Simulation summary

crystal	space group	case	functional	remark	specific surface energy [J/m^2]
intermetallic Fe3Co2Ni (110) surface	P4/mmm, #123	8.1 Å slab	GGA-PBE	-	2.04
V2Hf2CN3 (010) surface	C2/m, #12	7.7 Å slab	r²SCAN	doubtful: it includes the strain energy of another functional's geometry	2.82
TeSe	C2	(100) surface, 16.7 Å film	MS2	doubtful: it includes the strain energy of another functional's geometry	0.44
intermetallic CoCu3 (111) surface	Pm-3m, #221	8.2 Å slab	GGA-PBE	doubtful: it includes the strain energy of another functional's geometry	1.46
In2GaP3 (indium gallium phosphide)	Imm2, #44	(100) surface, 4.0 Å slab	DFT-LDA	-	0.69
SnPtTe4	Imma	(110) surface, 8.5 Å film	PET-MAD-S 1.6 (machine-learned potential)	-	0.31
intermetallic PtAgCu2 (110) surface	Pmm2, #25	4.4 Å slab	EAM (force field)	doubtful	1.56
YScInN3 (yttrium scandium indium nitride)	P3m1, #156	(11-20) surface, 10.0 Å slab	MACE-MPA-0+D3(BJ) (machine-learned potential)	-	2.21
CrMoCN	P-6m2	(11-20) surface, 6.9 Å film	GGA-PBE	doubtful: it includes the strain energy of another functional's geometry	3.00
SnSi3CGe3 (010) surface	Cm, #8	7.6 Å slab	BLYP	doubtful: it includes the strain energy of another functional's geometry	0.82
intermetallic TiRh (11-20) surface	P-6m2, #187	5.7 Å slab	GGA-PBE	doubtful: it includes the strain energy of another functional's geometry	1.63
CoTiO3	R-3	(0001) surface, 9.3 Å film	r²SCAN	-	0.95